Simulation summary

Within PBEsol ΔSCF on r2SCAN+rVV10 geometries, a C atom (bonded to 3 H and C) of intact adsorbed EtOH on amorphous InGaZnO4 with 6.9 OH per nm² (coverage 0.86 per nm²) (remark: not checked against measurements; one small patch, and a learned potential made the glass; the surface is metastable, as it has a lower form) is found to have a core-level C 1s binding-energy shift (relative to C bonded to 3 H and C in gaseous EtOH) of -0.96 eV.

An N atom (in C6H19GaN3; bonded to H, 2 C and Ga; donating an H bond to O) of reacted Ga(NMe2)3 (turned into C6H19GaN3 (with H from the slab, on O)) on hydroxylated α-cristobalite SiO2(101) (single silanols, 4.9 OH/nm²) (coverage 0.61 per nm²) was studied in r2SCAN ΔSCF on r2SCAN+rVV10 geometries (remark: its lab check passed, but had no case like this; other products may be lower), where its N 1s XPS peak position on a binding-energy scale zeroed at the adsorbate-free surface's vacuum level and calibrated with one measured line equals 406.40 eV.